Simulation summary

We ran RPBE//rev-vdW-DF2 on CH$_{3}$OH* dissociation into CH$_{2}$OH* + H* on the Ir(111) surface at an acac coverage of 1.9 nm⁻² (1.61 nm² cell, acac: acetylacetonate) and found that its activation energy of the reverse reaction from the separately adsorbed products is 0.69 eV. When the reaction Ru(PF3)5* → Ru(PF3)4* + PF3* on Ru(0001) precovered with 2.5 I per nm² (1.59 nm² cell) is calculated with optB88-vdW//rev-vdW-DF2 (remark: the same calculation in rev-vdW-DF2 missed its lab check on clean surfaces' barriers; an adsorbed state may be short-lived; the layer rearranges into a lower form than its reference; the layer has a lower arrangement that the search missed; the search may have missed a lower arrangement of the layer; the saddle is mainly another motion than the bond's breaking; further bonds break past the saddle), the activation energy of the reverse reaction from the separately adsorbed products is 3.25 eV. When the reaction SiHCl3* → SiHCl2* + Cl* on Si-terminated tetragonal MoSi2(112) precovered with 3.6 (Cp) per nm² (periodic surface cell of 1.65 square nanometres) is calculated with RPBE//rev-vdW-DF2 (remark: the layer rearranges into a higher form than its reference, and a lower one may exist; the barrier may be too high, as the path starts above the reactants' lowest state; the search may have missed a lower arrangement of the layer; DFT didn't follow the whole path), the activation energy of the reverse reaction from the separately adsorbed products is 2.01 eV. We ran RPBE//rev-vdW-DF2 on the reaction SiH$_{3}$CH$_{3}$* → SiH$_{2}$CH$_{3}$* + H* on Ni/Si-terminated NiSi(111) with 1.9 dmap (1-dimethylamino-2-propoxide) per nm² preadsorbed (1.54 nm² cell, dmap: 1-dimethylamino-2-propoxide) (remark: the layer rearranges into a lower form than its reference; the layer has a lower arrangement that the search missed; the saddle has no imaginary mode on a rigid slab; the barrier may be too low, as DFT didn't follow the whole path) and found that its activation energy of the reverse reaction from the separately adsorbed products is 1.49 eV. We ran RPBE//rev-vdW-DF2 on the reaction SiH3Cl* → SiH3* + Cl* on Co/Si-terminated CoSi(100) precovered with 8.5 Cl per nm² (1.17 nm² cell) (remark: the surface itself rearranges; the layer rearranges into a higher form than its reference, and a lower one may exist; the saddle has no imaginary mode on a rigid slab) and found that its activation energy of the reverse reaction from the separately adsorbed products is 2.11 eV. We ran r2SCAN+rVV10//rev-vdW-DF2 on CH$_{3}$OH* → CH$_{3}$* + OH* on CO-precovered Rh(211) (9.4 CO/nm²) (periodic surface cell of 1.07 square nanometres) (remark: the same calculation in rev-vdW-DF2 missed its lab check on clean surfaces' barriers; the layer rearranges into a higher form than its reference, and a lower one may exist; the slab's lower magnetic state isn't used) and found that its activation energy of the reverse reaction from the separately adsorbed products is 1.71 eV. We ran r2SCAN+rVV10//rev-vdW-DF2 on the reaction SiH4* → SiH3* + H* on Si-terminated tetragonal WSi2(112) precovered with 16.9 F per nm² (1.24 nm² cell) (remark: the same calculation in rev-vdW-DF2 missed its lab check on clean surfaces' barriers; the surface itself rearranges; the layer rearranges into a lower form than its reference; the layer rearranges into a higher form than its reference, and a lower one may exist; the layer has a lower arrangement that the search missed; may include a further rebuilding of the surface) and found that its activation energy of the reverse reaction from the separately adsorbed products is 1.71 eV. When the elementary step SiH$_{2}$Cl$_{2}$* → SiH$_{2}$Cl* + Cl* on the Cl-precovered (8.9 per nm²) Si-terminated Mo$_{3}$Si(110) surface (periodic surface cell of 1.35 square nanometres) is calculated with RPBE//rev-vdW-DF2 (remark: the layer rearranges into a higher form than its reference, and a lower one may exist; DFT didn't follow the whole path), the activation energy of the reverse reaction from the separately adsorbed products is 0.90 eV and the transition-state energy relative to the gas-phase reactant is 4.42 eV. We ran optB88-vdW//rev-vdW-DF2 on the dissociation Si$_{3}$H$_{8}$* → SiH$_{3}$SiH$_{2}$SiH$_{2}$* + H* on the mixed Ru/Si-terminated RuSi(110) surface (CsCl structure) precovered with 6.2 CO per nm² (periodic surface cell of 0.97 square nanometres) (remark: the same calculation in rev-vdW-DF2 missed its lab check on clean surfaces' barriers) and found that its activation energy of the reverse reaction from the separately adsorbed products is 0.97 eV, its transition-state energy relative to the gas-phase reactant is -0.50 eV and its difference in gas-referenced transition-state energy between the covered and clean surfaces (covered − clean) is 2.32 eV. We ran RPBE//rev-vdW-DF2 on dissociation of adsorbed SiH$_{4}$ into adsorbed SiH$_{3}$ and adsorbed H on Ni-terminated δ-Ni$_{2}$Si(100), axes ordered b < a < c, at a PF$_{3}$ precoverage of 2.9 nm⁻² (periodic surface cell of 1.05 square nanometres) (remark: the layer rearranges into a higher form than its reference, and a lower one may exist) and found that its activation energy of the reverse reaction from the separately adsorbed products is 0.25 eV. When adsorbed Si$_{3}$H$_{8}$ splitting into adsorbed SiH$_{3}$SiH$_{2}$ and adsorbed SiH$_{3}$ on the Si-terminated (10$\bar{1}$2) facet of NbSi$_{2}$, precovered with 7.8 CH$_{3}$O nm⁻² (periodic surface cell of 1.53 square nanometres) is calculated with optB88-vdW//rev-vdW-DF2 (remark: the same calculation in rev-vdW-DF2 missed its lab check on clean surfaces' barriers; the surface itself rearranges; an adsorbed state may be short-lived; the layer rearranges into a higher form than its reference, and a lower one may exist; only an estimate, as no saddle converged), the activation energy of the reverse reaction from the separately adsorbed products is 1.44 eV. When the dissociation of adsorbed CH$_{3}$CH$_{2}$OH into adsorbed CH$_{2}$CH$_{2}$OH and H on CH$_{2}$CHCH$_{2}$-precovered Mo(110) (2.7 CH$_{2}$CHCH$_{2}$ per nm²) (periodic surface cell of 1.12 square nanometres) is calculated with RPBE//rev-vdW-DF2, the activation energy of the reverse reaction from the separately adsorbed products is 0.89 eV and the difference in gas-referenced transition-state energy between the covered and clean surfaces (covered − clean) is 0.40 eV.